Calculated properties

formula	symmetry	method	result
rhombohedral Fe2NiO12P3	R-3c	r²SCAN+U	site moments (Ni) 1.75 μB; site moments (Fe) 3.92 μB
orthorhombic BaCrN4Pu2	Cmcm	DFT (r2SCAN)	site moments (Ba) 0.07 μB; site moments (Cr) 1.98 μB; site moments (Pu) 4.10 μB
tetragonal Cu3MnS4	I-42m	DFT (r2SCAN)	site moments (Mn) 3.37 μB; site moments (S) -0.17 μB
monoclinic Cl4NpO2Tl2	C2/m	r²SCAN+rVV10	site moments (Np) 0.81 μB; site moments (O) -0.04 μB
monoclinic BaF6W	C2/m	r²SCAN+U	site moments (W) 0.91 μB
monoclinic FeN6Ti5	C2/m	DFT (r2SCAN)	site moments (Fe) 3.31 μB
rhombohedral F6FrNp	R-3	DFT (r2SCAN)	site moments (Np) 1.78 μB
LiZnNiF6	P42nm	r²SCAN+U	site moments (Ni) 0.95 μB
Cs3Fe2Cl8	C2/m	r²SCAN+U+rVV10	site moments (Fe) 3.73 μB
Sc3Co2Cu	P4/mmm	DFT (r2SCAN)	site moments (Co) 1.30 μB
trigonal MgO6PtSb	P-31c	DFT (r2SCAN)	site moments (Pt) 0.24 μB; site moments (O) 0.11 μB
tetragonal Ni2PtRh5	I4/mmm	DFT (r2SCAN)	site moments (Ni) 1.04 μB; site moments (Pt) 0.26 μB
rhombohedral CoCuPd2	R-3m	DFT (r2SCAN)	site moments (Co) 2.21 μB; site moments (Pd) 0.20 μB
orthorhombic Ga2Ir3Ti	Cmmm	DFT (r2SCAN)	site moments (Ti) 0.08 μB
monoclinic Ag2MnSe3	C2/c	DFT (r2SCAN)	site moments (Ag) -0.04 μB; site moments (Mn) 3.73 μB
rhombohedral CrKSe2	R3m	DFT (r2SCAN)	site moments (Cr) 3.00 μB